Calculated properties

compound & symmetry & case & method & remark & result \\
\hline
SiGe$_{3}$O$_{8}$ & Immm, no. 71 & +3% biaxial strain parallel to (001), zero out-of-plane strain & PBE+D3(BJ) & - & strain energy E$_{s}$ 31.59 meV atom⁻¹; direction-averaged in-plane stress σ$_{ip}$ (positive for tension) 16.87 GPa \\
ZnMgO$_{2}$ & R$\bar{3}$m, no. 166 & - & r²SCAN & without LO-TO splitting & highest optical phonon frequency at Γ 635 cm^-1 \\
InAl3Sb2As2 & Amm2 & - & GGA-PBE & - & calculated direct gap E$_{g}$,dir 0.244 eV \\
GeAlAsSe & P4/mmm & - & PET-OMat-S (machine-learned potential) & - & ΔE$_{f}$ -0.19 eV atom⁻¹ \\
MnNbN & I$\bar{4}$m2, no. 119 & - & MACE-MPA-0 (machine-learned potential) & - & elastic stiffness constant C$_{44}$ 75.97 GPa; Poisson's ratio (Hill) 0.231; polycrystalline longitudinal sound velocity 5.575 km s⁻¹; S-wave velocity of the polycrystalline material 3.296 km s⁻¹; Debye temperature from elastic constants 469.1 K \\
Ga2B3N3P2 & Cm & at 10 GPa & GGA-PBEsol & - & hole effective mass (harmonic mean over directions) 0.372 m_e \\
AlGaAs$_{2}$ & P3m1, no. 156 & - & PET-MAD-S 1.6 (machine-learned potential) & - & mean atomic volume 22.9 Å³/atom \\
Ni$_{3}$CaCs$_{4}$F$_{12}$ & R$\bar{3}$m, no. 166 & - & r²SCAN & - & magnetic moment per atom 0.30 μB per atom \\